Compound	System	Theory	Remark	Energy of substitutional Co above the most favourable Co configuration there [eV]	Energy of the Co_Cu–v_Cu pair above the most favourable Co configuration there [eV]
Co diffusion along the coincidence interface of Cu(111) with Ta-terminated trigonal Ta2N(0001)	matched at 13:9 surface cells, rotated by 13.9°, Ta2N strained by -1.2% and -1.2%	GGA-PBEsol	the same calculation in r2SCAN missed its lab check; an idealized interface	0.00	0.32